First-principles data

Calculations on the (100) facet of W4Nb (space group C2/m, #12) (t_film = 19.4 Å) with r2SCAN yield an average nearest-neighbor distance of 2.685 Å, a film thickness (nucleus to nucleus) of 17.92 Å and a closest atom–atom distance of 2.583 Å.
With r2SCAN, we obtain for the (10-10) facet of ScYSb2 (space group P-3m1, #164) (t_film = 14.5 Å) an average nearest-neighbor distance of 2.965 Å, a film thickness (nucleus to nucleus) of 13.27 Å and a closest atom–atom distance of 2.893 Å.
Calculations on the (11-20) surface of Mg2SeTe (space group P3m1) (11.0 Å film) with HSE06 yield an average nearest-neighbor distance of 2.591 Å, a film thickness (nucleus to nucleus) of 9.505 Å and a closest atom–atom distance of 2.483 Å.
With r2SCAN, we obtain for the (10-11) facet of In7Mg2 (space group P-31m, #162) (t_film = 8.4 Å) an average nearest-neighbor distance of 2.978 Å, a film thickness (nucleus to nucleus) of 5.881 Å and a closest atom–atom distance of 2.966 Å.
Calculations on the (11-20) surface of CaYPt4Sn2 (space group P-6m2) (4.5 Å film) with r2SCAN yield an average nearest-neighbor distance of 2.703 Å, a film thickness (nucleus to nucleus) of 2.636 Å and a closest atom–atom distance of 2.642 Å.
Calculations on a (100)-cut slab of FeMnBaP2 (thickness of about 8 Å, with substitution of the outermost Mn by V) with PBEsol yield an average nearest-neighbor distance of 2.411 Å, a thickness t measured between outermost atomic centres of 6.079 Å and a separation between a replacement atom and the closest atom in the rest of the thin film of 2.271 Å.
Calculations on the (100) facet of CrNa3O4 (space group I-42m, #121) (t_film = 12.5 Å) with r2SCAN yield an average nearest-neighbor distance of 1.905 Å, a film thickness (nucleus to nucleus) of 11.74 Å and a closest atom–atom distance of 1.657 Å.
With r2SCAN, we obtain for the (11-20) facet of NiAs-type TiS (t_film = 4.8 Å) an average nearest-neighbor distance of 2.377 Å, a film thickness (nucleus to nucleus) of 3.566 Å and a closest atom–atom distance of 2.329 Å.